DFT results

We ran r2SCAN on Mg at the Ti position (MgTi) in LiNbO3-type ZnTiO3 (doped with 25% magnesium) and found that its net spin moment of the cell is 2 μB and its largest spin moment on one atom is 0.402 μB.

When MgZn3S4 [Pmm2] is calculated with r2SCAN, the lattice constant a is 3.853 Å, the lattice constant b is 7.719 Å and the lattice constant c is 5.460 Å.

When a neutral Sn monovacancy (VSn) (4-fold site) in Ag6Sn5 [C2/m] (supercell of 33 atoms, under silver-rich conditions) is calculated with r2SCAN+SOC (remark: doubtful: it includes the strain energy of another functional's geometry), the formation energy is 0.5 eV.

We ran LDA on P at the O position (PO) (next to 1 Ga) in Ca2MnGaO5 [Cm] (1 of 20 replaced) (remark: doubtful: it includes the strain energy of another functional's geometry) and found that its substitution energy is 5.1 eV.

We ran PBEsol+DMFT on a (001) film of Cr2ZrS4 (about 11 Å thick (on the ordered crystal's own axes)) and found that its largest lasting moment of a d shell in the paramagnet is 3.542 μB and its largest instantaneous moment of a d shell is 3.727 μB.

When Hf2Zr2GaSi [C2] is calculated with PBEsol, the formation energy is -0.6 eV/atom.

We ran SOGGA on a neutral Ni monovacancy (VNi) (next to 5 Si and 3 Ti) in Ti2CoNi2Si4 [P3m1] (supercell size: 36 atoms) and found that its density of states within about 0.4 eV of the Fermi level is 0.378 states/eV per atom.

When a neutral Rh monovacancy (VRh) in Hf2Ti3Rh [R-3m] (supercell size: 24 atoms) is calculated with PBEsol, the density of states within about 0.4 eV of the Fermi level is 1.314 states/eV per atom.

We ran HSE06 on TaMo5 [P-3m1] (remark: doubtful: it includes the strain energy of another functional's geometry) and found that its formation energy is -0.1 eV/atom.

When Li substituting for Zn in MgAgZn [P-6m2] (1 in 12) is calculated with r2SCAN, the lattice constant a is 4.520 Å, the lattice constant c is 2.930 Å, the mean distance from the doped site to its 11 nearest neighbours is 2.898 Å and the change in volume per atom is 0.268 %.

When Mg2LaPt2 (1 0 0) [I4/mmm] (8.1 Å thick) is calculated with N12, the theoretical band gap is 0.0 eV.

We ran LDA on Pd4CuSn (1 0 0) [C2/m] (9.0 Å thick) (remark: doubtful: it includes the strain energy of another functional's geometry) and found that its surface energy is 1.7 J/m2.